Calculated properties

sulvanite-type copper vanadium selenide, neutral vanadium vacancy (Vac$_\text{V}$), supercell size: 32 atoms
functional: GGA-PBEsol
net spin moment of the cell: 1.012 μB
largest spin moment on one atom: 0.106 μB

Zn$_2$CdSe$_3$ in #156, bismuth at the selenium position (Bi$_\text{Se}$) (next to 3 Cd and 1 Zn), 1/12 substitution
functional: DFT-LDA
remark: doubtful: the moment doesn't fit the electron count, so bands are partly filled on this k-mesh
net spin moment of the cell: 0.667 μB
largest spin moment on one atom: 0.183 μB

AlGa$_2$InO$_6$ in #146, cadmium at the indium position (Cd$_\text{In}$), 1/4 substitution
functional: PW91
net spin moment of the cell: 1 μB
largest spin moment on one atom: 0.075 μB

GeSi5N8 in Pm, neutral N vacancy (site 8 of 8), 28-atom cell
functional: r²SCAN
remark: doubtful
net spin moment of the cell: 0.500 μB
largest spin moment on one atom: 0.118 μB

GaBAsSb in #160, neutral arsenic vacancy (V$_\text{As}$), supercell size: 28 atoms
functional: GGA-PBE
remark: doubtful
net spin moment of the cell: 0.481 μB
largest spin moment on one atom: 0.166 μB

C, N substituting for C in a sheet, 1 in 32
functional: HSE
remark: doubtful
net spin moment of the cell: 0.500 μB
largest spin moment on one atom: 0.046 μB

Al$_2$YSc$_3$N$_6$ in #8, carbon at the nitrogen position (C$_\text{N}$) (site 6 of 6), 5.56% C doping
functional: r²SCAN
net spin moment of the cell: 1 μB
largest spin moment on one atom: 0.350 μB

molybdenum(IV) selenide, phosphorus at the selenium position (P$_\text{Se}$) in a sheet, 12.5% P doping
functional: PW91
remark: doubtful
net spin moment of the cell: 0.118 μB
largest spin moment on one atom: 0.017 μB

AgBaAs in #194, neutral arsenic vacancy (V$_\text{As}$), supercell size: 24 atoms
functional: r²SCAN
remark: doubtful: the moment doesn't fit the electron count, so bands are partly filled on this k-mesh
net spin moment of the cell: 0.555 μB
largest spin moment on one atom: 0.026 μB

Hf3Si3N8 in R3, neutral Si vacancy, 28-atom cell
functional: WC
net spin moment of the cell: 2 μB
largest spin moment on one atom: 0.487 μB

Tl$_3$AsSe$_2$S in #8, neutral arsenic vacancy (V$_\text{As}$), supercell size: 28 atoms
functional: GGA-PBEsol
remark: doubtful
net spin moment of the cell: 0.005 μB
largest spin moment on one atom: 0.000 μB

ReNa$_5$O$_6$ in #12, neutral sodium vacancy (V$_\text{Na}$) (site 3 of 3), supercell size: 36 atoms
functional: rSCAN
net spin moment of the cell: 1 μB
largest spin moment on one atom: 0.192 μB

ordered Mg$_{0.4}$Cd$_{0.6}$Te in #1, antimony at the tellurium position (Sb$_\text{Te}$) (site 5 of 5), 1/15 substitution
functional: GGA-PBE
remark: doubtful: the moment doesn't fit the electron count, so bands are partly filled on this k-mesh
net spin moment of the cell: 0.555 μB
largest spin moment on one atom: 0.084 μB

otavite (cadmium(II) carbonate), gallium at the cadmium position (Ga$_\text{Cd}$), 25% Ga doping
functional: r²SCAN
remark: doubtful
net spin moment of the cell: 0.440 μB
largest spin moment on one atom: 0.217 μB

dipotassium pentafluoroaluminate in #123, neutral native potassium interstitial (K$_\text{i}$), supercell size: 32 atoms
functional: AM05
remark: doubtful
net spin moment of the cell: 0.111 μB
largest spin moment on one atom: 0.013 μB

SrLi$_2$GeS$_4$ in #121, chlorine at the sulfur position (Cl$_\text{S}$), doped with 25% chlorine and biaxially strained by +0.8% in the (001) plane
functional: LDA (VWN)
remark: doubtful: the moment doesn't fit the electron count, so bands are partly filled on this k-mesh
net spin moment of the cell: 0.847 μB
largest spin moment on one atom: 0.170 μB

ordered Sn$_{0.5}$Ge$_{0.5}$C, neutral germanium vacancy (V$_\text{Ge}$) in a sheet, supercell size: 32 atoms
functional: PBE+D3(BJ)
net spin moment of the cell: 4 μB
largest spin moment on one atom: 0.521 μB

Li2NaAgS2 in P-4m2, Zn substituting for Li (site 2 of 2), 1 in 8
functional: GGA-PBEsol
remark: doubtful
net spin moment of the cell: 0.011 μB
largest spin moment on one atom: 0.003 μB

Ga2AlP3 in P3m1, neutral Al vacancy (site 1 of 2), 36-atom cell
functional: GGA-PBEsol
remark: doubtful
net spin moment of the cell: 0.121 μB
largest spin moment on one atom: 0.021 μB

Ge$_5$Si in #156, phosphorus at the silicon position (P$_\text{Si}$), 1/4 substitution
functional: r²SCAN
remark: doubtful
net spin moment of the cell: 0.333 μB
largest spin moment on one atom: 0.041 μB

AlGa$_5$P$_4$As$_2$ in #156, neutral phosphorus vacancy (V$_\text{P}$) (site 4 of 4), supercell size: 36 atoms
functional: GGA-PBEsol
remark: doubtful
net spin moment of the cell: 0.250 μB
largest spin moment on one atom: 0.028 μB

copper chromium disulfide in #160, arsenic at the sulfur position (As$_\text{S}$) (4-fold site), 1/14 substitution
functional: GGA-PBEsol
remark: doubtful: the moment doesn't fit the electron count, so bands are partly filled on this k-mesh
net spin moment of the cell: 20.14 μB
largest spin moment on one atom: 2.796 μB

AlB$_3$N$_4$ in #38, neutral nitrogen vacancy (V$_\text{N}$) (next to 4 B), supercell size: 48 atoms
functional: DFT-LDA
net spin moment of the cell: 1 μB
largest spin moment on one atom: 0.432 μB

Al$_2$GaN$_3$ in #8, neutral hydrogen interstitial defect (H$_\text{i}$), supercell size: 24 atoms
functional: GGA-PBE
net spin moment of the cell: 0.954 μB
largest spin moment on one atom: 0.231 μB

corundum-type chromium sesquioxide, neutral copper interstitial defect (Cu$_\text{i}$), supercell size: 40 atoms
functional: GGA-PBEsol
remark: doubtful
net spin moment of the cell: 0.003 μB
largest spin moment on one atom: 2.108 μB

SnZn$_4$SiO$_8$ in #82, neutral zinc vacancy (V$_\text{Zn}$), supercell size: 28 atoms
functional: DFT-LDA
net spin moment of the cell: 1.935 μB
largest spin moment on one atom: 0.425 μB

Mn2SSe in R-3m, Sb substituting for Se, 1 in 7
functional: optB88-vdW+U
remark: doubtful
net spin moment of the cell: 0.179 μB
largest spin moment on one atom: 4.463 μB

ordered W$_{0.5}$Mo$_{0.5}$S$_2$ in #187, neutral native molybdenum interstitial (Mo$_\text{i}$), supercell size: 24 atoms
functional: GGA-PBEsol
remark: doubtful
net spin moment of the cell: 0.000 μB
largest spin moment on one atom: 0.000 μB

Rb$_2$GeS$_3$ in #12, bromine at the sulfur position (Br$_\text{S}$) (site 1 of 3), 5.56% Br doping
functional: PBE+D3
net spin moment of the cell: 1 μB
largest spin moment on one atom: 0.312 μB

Ga3Al3P2N4 in Cm, C substituting for P (next to 3 Al and 1 Ga), 1 in 6
functional: DFT-LDA
remark: doubtful: the moment doesn't fit the electron count, so bands are partly filled on this k-mesh
net spin moment of the cell: 0.876 μB
largest spin moment on one atom: 0.311 μB

CrO3 in Ama2, neutral O vacancy (site 3 of 3), 32-atom cell
functional: DFT-LDA
net spin moment of the cell: 2 μB
largest spin moment on one atom: 0.782 μB

Ga3AlO6 in R3, neutral Ga vacancy (site 3 of 3), 40-atom cell
functional: GGA-PBE
net spin moment of the cell: 2.999 μB
largest spin moment on one atom: 0.391 μB